First-principles data

r2SCAN gives an O atom (bonded to 2 Ga and 1 Zn; 4.00 Å from the defect) at an O vacancy holding two H (charge +2; as one H on metal and a hydroxyl; the missing O was bonded to 2 Ga and 1 Zn; nearest metals Ga at 1.8 Å, Zn at 2.2 Å, Ga at 2.9 Å, Zn at 3.1 Å and Ga at 3.2 Å) in gallium zinc oxide (amorphous, 1 Ga per 1 Zn) (remark: not checked against measurements; a learned potential made the glass; without the cell's charged background, about 0.2 eV higher per unit of positive charge; with the core hole its sign may differ) an O 1s binding energy shift in the initial-state approximation, relative to the O mean in the pristine film of 0.16 eV and an O 1s binding energy shift in the initial-state approximation, relative to the same atom without the defect of -0.01 eV.
r2SCAN predicts that an O atom (bonded to 1 Ga and 2 Zn; 3.57 Å from the defect) at interstitial H (charge +1; as a hydroxyl; nearest metals Zn at 2.4 Å, Zn at 2.5 Å, Zn at 2.6 Å, Zn at 3.2 Å and Zn at 3.2 Å) in gallium zinc oxide (amorphous, 1 Ga per 2 Zn) (remark: not checked against measurements; a learned potential made the glass; without the cell's charged background, about 0.2 eV higher per unit of positive charge; with the core hole its sign may differ) has an O 1s binding energy shift in the initial-state approximation, relative to the O mean in the pristine film of -0.22 eV and an O 1s binding energy shift in the initial-state approximation, relative to the same atom without the defect of 0.28 eV.